Compound & Space group & Functional & Result \\
\hline
hexagonal Na₃Sb & - & r2SCAN+rVV10 with independent particles and r2SCAN+rVV10's gap, where absorption reaches 1 per μm & threshold energy hν for an absorption coefficient of 1 per micron 1.07 eV \\
LiGe & P4/mmm & r2SCAN, harmonic & lowest zone-center optical phonon frequency from r2SCAN (imaginary modes shown as negative) 240 cm-1; max. phonon frequency at q = 0 (r2SCAN, without NAC) 357 cm-1; min. cell-doubling phonon freq. (r2SCAN, imaginary as negative) 75 cm-1; r2SCAN most negative phonon frequency (0 if no imaginary modes) 0 cm-1; highest phonon frequency calculated with r2SCAN 397 cm-1; mean vibrational frequency from the r²SCAN functional 212 cm-1 \\
CaLaO(BO₃) & P-62c & PBE0 & magnetization M 0.00 μ_B/atom \\
Cu2Ag7AuAlO2 & P3m1 & r2SCAN+rVV10 & E_form -0.68 eV per atom \\